According to LAK, Sr2YScAg2S2Se4 (C2/m, No. 12) (remark: doubtful: it includes the strain energy of another functional's geometry) has a ΔE_mix vs. Cmcm SrYAgSSe2 and Cmcm SrScAgSSe2 of 1.654 meV per atom.